{"formula": "otherwise clean Ge(001)-2×1 with an in-plane strain of −3.0%", "case": "reaction SiH3* → SiH2* + H* (decomposition of an adsorbed fragment; the group's H moves to a surface Ge atom that is three or more bonds from its site, and its Si atom bonds to a surface Ge atom that is two bonds from its site) at the two atoms of one dimer (Ge-SiH3 and Ge-H), 2.41 nm² cell", "xc": "r²SCAN+rVV10", "remark": "a state with two lone dangling bonds may have a lower, spin-polarized form", "ZPE(final state) − ZPE(initial state) [eV]": -0.01}
{"formula": "H-Si(100) surface (2×1, 1 H on each dimer atom)", "case": "etch step F2(g) → F (on the site's neighbour Si) + F (on the site's own Si), with the surface's Si-Si parted (the first reaction of F2 near the Si-Si dimer bond of (*Si)2(*SiH)SiH; doped with As; As in place of a subsurface Si, two bonds from the site), 1.18 nm² cell", "xc": "r²SCAN+rVV10", "remark": "a state is metallic, and so sensitive to the k-mesh; for very heavy doping, and the dopant's effect is uncertain by about 0.1 eV", "ΔE_ZPE for forming the product from the separated reactants [eV]": 0.08}
{"formula": "otherwise clean Si(001)-2×1, with its top layer of Ge", "case": "reaction C3H7* → H* + C3H6(g) (β-hydride elimination; the group's β H atom goes to a surface Ge atom that is two bonds from its site) at the two atoms of one dimer (Ge-C3H7 and Ge-H), 2.36 nm² cell", "xc": "r²SCAN+rVV10", "remark": "a state with two lone dangling bonds may have a lower, spin-polarized form", "ΔZPE of the reaction to the separated products [eV]": -0.16}
{"formula": "α-cristobalite SiO2(101) with 4.9 Q3 silanols (single Si-OH) per nm²", "case": "reaction O-V(NMe2)3* → O-VH(NMe2)2* + MeN=CH2 (β-hydride elimination; following O-H* + V(NMe2)4 → O-V(NMe2)3* + HNMe2; the grafted V is bonded to one O of the surface), 1.63 nm² cell", "xc": "r²SCAN+rVV10", "remark": "the initial surface has a lower form; the reference surface isn't in its lowest form", "ΔZPE of reaction (to separated products) [eV]": -0.19}